Computed values

VASP (RPBE) predicts that Pd(111) at −2% strain, 200 °C has a centre of gravity of the d band of -1.61 eV, a lowest second-layer exchange energy of 0.00 eV, a M–CO stretching frequency of atop CO of 442 1/cm and a temperature of desorption of 486 K.